Computed values

Q: What does r²SCAN give for In_Zr in monoclinic zirconium(IV) oxide (net spin 1 μB at charge 0 and 0 μB at charge -1) (remark: the same atoms are lower as another defect; depends on the cell's size; such energies were too low in their lab check)?
A: The Eem for electron capture at q = 0 (vertical, if radiative) is 3.77 eV.

Task: estimate the r²SCAN result for interstitial Mo in Mo [Im-3m] (Mo-Mo dumbbell on Mo's site, oriented about ⟨22-1⟩).
Answer: point-defect relaxation volume from a 108-site supercell calculation 24.3 Å^3, Sf^vib 10.9 k_B and Bader charge of the Mo interstitial -0.22 e

Task: estimate the HISS result for F on O's site in amorphous In-Ga oxide (In:Ga = 1:2) (at an O site originally bonded to Ga at 1.88 Å, Ga at 1.91 Å, Ga at 1.95 Å) (remark: a learned potential made the glass; not checked against measurements; one site in one model).
Answer: ΔE for filling V_O with ½F2 (q = 0 → +1, EF = E_CBM, negative if favorable) -4.81 eV and ΔE for filling V_O with ½F2 (q = +2 → +1, EF = E_CBM, negative if favorable) -5.47 eV

Q: What does PBEsol give for the Σ19 (116)[1-10] symmetric tilt grain boundary in rock-salt MgO (remark: from thin grains and few k-points, so it can be tenths of an eV off)?
A: The highest filled level measured from the bulk valence band maximum is 0.72 eV and the lowest unoccupied level relative to the bulk conduction band minimum is -1.30 eV.

Q: What does r2SCAN ΔSCF on r2SCAN+rVV10 geometries give for a C atom (bonded to O and 2 C) of intact adsorbed hexafluoroacetylacetone (enol) on uncovered, distorted (100) face of TaN in its cubic phase (coverage 0.65 per nm²) (remark: not checked against measurements; the thin slab distorts; the surface is metastable, as it has a lower form; the slab is probably too thin, so it may be 0.4 eV off)?
A: The core-level C 1s binding-energy shift (relative to C bonded to O and 2 C in gaseous Hhfac, 1.23, 1.43 and 1.54 Å from its heavy neighbours, after adding the adsorbate-free surface's work function) is -4.66 eV, the initial-state part of the C 1s shift (relative to C bonded to O and 2 C in gaseous Hhfac, 1.23, 1.43 and 1.54 Å from its heavy neighbours, after adding the adsorbate-free surface's work function) is -1.41 eV and the final-state (screening) part of the C 1s shift (relative to C bonded to O and 2 C in gaseous Hhfac, 1.23, 1.43 and 1.54 Å from its heavy neighbours, after adding the adsorbate-free surface's work function) is -3.25 eV.

Q: What does HSE06 give for V_La in hexagonal lanthanum sesquioxide (charge 0, spin 1/2, about C1 symmetry, nucleus: O with 1 O at 1.33 Å and 2 La at 2.63 to 2.84 Å, part of the defect and with the most spin) (remark: a lower, rearranged state exists; the state is in doubt)?
A: The isotropic hyperfine interaction with the oxygen-17 nucleus is -42.8 MHz, the anisotropic ¹⁷O hyperfine coupling constant b (A∥ = a + 2b) is -97.8 MHz, the ¹⁷O NQCC is 17.0 MHz, the asymmetry of the EFG tensor is 0.67, the atomic spin population (Voronoi partitioning) is 0.570 electrons and the local s-channel spin population (PAW-sphere projection) is 0.009 electrons.

Q: What does HSE06-D3(BJ)//r2SCAN+rVV10 give for the reaction O-[C4H12NSi]* + Hf(MeCp)2Me2 → O-Hf(MeCp)2Me* + [C4H12NSi]Me (Hf(MeCp)2Me2 = dimethylbis(methylcyclopentadienyl)hafnium) at a full inhibitor layer of bis(dimethylamino)dimethylsilane (bound by SiMe2(NMe2)2 + H* → SiC4H12N* + C2H7N; 1.7 per nm²) on amorphous HfO2 surface with an OH density of 6.7 nm⁻² (1.19 nm² cell) (remark: not checked against measurements; crowded by its periodic images; from a constrained structure, not a true saddle; one patch of a glass that a learned potential made; other bonds change too)?
A: The energy barrier with respect to the adsorbed state is 3.82 eV.

Task: estimate the HSE06-D3(BJ)//r2SCAN+rVV10 result for the reaction NH2N(CH3)2(g) → NH2* + N(CH3)2* (dissociative adsorption; NH2 goes to the N atom and N(CH3)2 to the Ga atom) at two top atoms that surface each other across a trough (bare Ga and bare N) on clean GaN (10-10) facet (1.32 nm² cell) (remark: r2SCAN+rVV10 missed its lab check on barriers).
Answer: activation energy with respect to the adsorbed reactant 2.88 eV, ETS relative to separated reactants 0.59 eV and barrier for the reverse reaction 2.21 eV

Task: estimate the ωB97M-V//ωB97X-D3(BJ) result for the gas-phase ion-pair formation e⁻ + CoCl2(SMe2) → CoCl2⁻ + Me2S⁺ + e⁻ (remark: not checked against measurements).
Answer: Eth (thermochemical, 0 K) 7.01 eV

Q: What does r²SCAN give for an H on metal at an O vacancy holding one H (charge +1) in amorphous In-Ga mixed oxide with a molar In-to-Ga ratio of 1:5 (remark: such values missed their lab check, which had only other elements; a learned potential made the glass; some sites include a lasting rearrangement of the glass)?
A: The mean magnitude of the ²H quadrupolar coupling constant C_Q over 6 sites is 0.072 MHz, the ²H nuclear quadrupole coupling constant C_Q (absolute value, minimum over 6 sites) is 0.061 MHz, the maximum magnitude of the ²H quadrupolar coupling constant C_Q over 6 sites is 0.082 MHz and the SD (1σ) of abs(C_Q) for ²H over 6 sites is 0.009 MHz.

Task: estimate the TASK result for a Si dangling bond (backed by three Si, a centre of the Pb family) near the interface of SiO2 layer on Si(001) (model no. 2) (1.1 Å into the Si from interface 1) (remark: one site in one model; the same calculation in HSE06 failed its lab check).
Answer: effective electron correlation energy, U_eff, of the defect in charge state 0 1.12 eV

Q: What does r2SCAN on r2SCAN+rVV10 geometries give for a Hf atom (in C9H24HfN3; bonded to 3 N, and to 2 N of the surface) of the adsorbed product of the step N-H* + Hf(NEtMe)4 → N-Hf(NEtMe)3* + HNEtMe on β-Si3N4(0001) with 6.0 NH2 and 6.0 NH per nm² (coverage 0.67 per nm²) (remark: the product may have lower forms)?
A: The ground-state q_Bader(Hf) is 2.40 e, the atoms-in-molecules (AIM) charge on Hf with the core vacancy present and its charge counted is 2.39 e and the extra electrons in the adsorbate's Bader volumes with the core hole relative to the ground state (overestimate of charge transfer) is 0.33.

Task: estimate the r2SCAN ΔSCF on r2SCAN+rVV10 geometries result for an O atom (in CH3O2S; bonded to S, and to 2 Co of the surface) of reacted MeSO3H (split into CH3O2S (on Co) and OH (on Co)) on bare Co(0001) (coverage 1.19 per nm²) (remark: not checked against measurements; other products may be lower).
Answer: core-level O 1s binding-energy shift (relative to O bonded to S in gaseous MeSO3H, after adding the adsorbate-free surface's work function) -2.42 eV, initial-state part of the O 1s shift (relative to O bonded to S in gaseous MeSO3H, after adding the adsorbate-free surface's work function) 1.28 eV and final-state (screening) part of the O 1s shift (relative to O bonded to S in gaseous MeSO3H, after adding the adsorbate-free surface's work function) -3.70 eV

Q: What does detailed balance with unit sticking on optB88-vdW//rev-vdW-DF2 give for CH3CH2CH3 on Si-terminated RhSi(011) in the MnP structure, indexed with b < a < c (remark: the same calculation in rev-vdW-DF2 missed its lab check on binding energies)?
A: The log10(k_des/s⁻¹) at 200 °C is 10.7, the log10(k_des/s⁻¹) at 300 °C is 11.4 and the log10(k_des/s⁻¹) at 400 °C is 11.8.

Q: What does PBEsol ΔSCF on r2SCAN+rVV10 geometries give for a C atom (in CH3; bonded to 3 H, and to Al of the surface) of reacted SiHMe3 (split into C2H7Si (on Al and O) and CH3 (on Al)) on bare α-Al2O3(0001) (coverage 0.73 per nm²) (remark: its lab check passed, but had no case like this; other products may be lower)?
A: The C 1s core ionization energy (relative to the vacuum level of the surface with no adsorbate, calibrated using one experimental peak) is 288.24 eV.

Task: estimate the rev-vdW-DF2 result for the reaction AlI* → Al* + I* on Al/Ir-terminated IrAl(110) (remark: this method missed its lab check).
Answer: forward activation barrier from the adsorbed reactant 0.58 eV and Ea,app (from the gas-phase reactant) -2.82 eV

Task: estimate the RPBE//rev-vdW-DF2 result for cyclo[C(CH2)CCHCHCH](ads) + O(ads) → cyclo[C(CH)CCHCHCH](ads) + OH(ads) on Pt(111).
Answer: activation energy relative to the separately adsorbed reactants 1.52 eV

Q: What does transition-state theory on rev-vdW-DF2//r2SCAN+rVV10 give for the reaction PH3(g) → PH2* + H* (dissociative adsorption; PH2 goes to the Si rest atom and H to the Si adatom) at an adatom and the nearest rest atom (bare Si and bare Si) on bare Si(111)-(2×2) surface with adatoms (1.54 nm² cell) (remark: r2SCAN+rVV10 missed its lab check on barriers; the path was followed in a higher electronic state; the surface has already gained unpaired spins)?
A: The log10 k (s⁻¹) for barrier crossing from the adsorbed state, 400 °C is 11.5, the log10 k (s⁻¹) for barrier crossing from the adsorbed state, 600 °C is 11.6 and the log10 k (s⁻¹) for barrier crossing from the adsorbed state, 800 °C is 11.6.

Q: What does PBEsol on HSE06 geometries give for O on C's site next to interstitial O in 4H-SiC [P63mc] (4H polytype, charge +1, spin 1/2, on the hexagonal site of C, about Cs symmetry, nucleus: C with 4 Si at 1.87 to 1.89 Å, 4.68 Å from the atom with the most spin) (remark: this charge is never the stable one)?
A: The isotropic HFCC for ¹³C is 18.9 MHz, the dipolar part of the ¹³C hyperfine interaction, (A∥ − A_iso)/2 is 1.73 MHz and the atomic spin population (Voronoi partitioning) is 0.019 electrons.

Q: What does harmonic transition-state theory on rev-vdW-DF2 give for CH2* → CH* + H* on the Si-terminated Mo3Si(110) surface (remark: this method missed its lab check on barriers)?
A: The log₁₀ of the forward rate constant kf (s⁻¹) at 200 °C is 9.0, the log₁₀ of the forward rate constant kf (s⁻¹) at 300 °C is 9.7, the log₁₀ of the forward rate constant kf (s⁻¹) at 400 °C is 10.3 and the log10 of the site-normalized backward rate constant in s⁻¹ at unit coverages, 300 °C is 11.6.

Q: What does RPBE//r2SCAN+rVV10 give for the etch step (*O)SiF3 + MeOH(g) → *OH + SiF3(OCH3)(g) (MeOH breaking the last Si-O back bond; once the site has reacted with 2 HF) on amorphous SiO2 with 4.1 OH per nm² (at the Si that starts bonded to F at 1.56, F at 1.57, F at 1.57 and O at 1.60 Å, whose 1.60 Å bond breaks, 1.45 nm² cell) (remark: not checked against measurements; one patch of a glass that a learned potential made; one site of one small amorphous model; the surface is metastable, as it has a lower form)?
A: The reactant adsorption energy (negative if bound) is -0.01 eV, the net energy change from isolated reactants to isolated products is 0.02 eV, the reaction energy ΔE at the most favourable site found (isolated reactants to isolated products) is -0.12 eV and the final-state energy relative to the separated reactants (products still adsorbed) is -0.08 eV.

Task: estimate the rev-vdW-DF2 result for the decomposition of surface-bound CH3C(CH)NCHC to surface-bound CH3C(CH)N and CHC on silicon-terminated CoSi2(111).
Answer: d(C–N) at the transition state for the bond being cleaved 2.53 Å, ν‡ (magnitude of the imaginary frequency, fixed slab) 70 cm⁻¹, q_ads(TS), net Bader charge -2.26 e and ZPE(TS) − ZPE(reactant state) -0.11 eV

Task: estimate the optB88-vdW//rev-vdW-DF2 result for the reaction Ir(C2H4)2(Cp)* + O* → Ir(C2H4)2* + cyclo[CH(O)CHCHCHCH]* on Ir(211) (remark: this method puts whole depositions too far uphill).
Answer: reaction energy with each species adsorbed separately -1.15 eV

Q: What does ωB97M-V/SMD//B3LYP-D4 give for Si–Si bond scission by HF2⁻ in water for the silicon model cluster SiH2(OH)–Si(SiH3)3 (3 further explicit waters, etchant at 1 mol/L, associative path) (remark: this method missed its lab check; the change with temperature is unreliable)?
A: The activation free energy at 80 °C (largest rise from the reactants or any earlier minimum) is 54.7 kJ/mol and the log10 of the reaction rate per bond in 1/s from the Eyring equation at 80 °C with 1 M etchant is 4.8.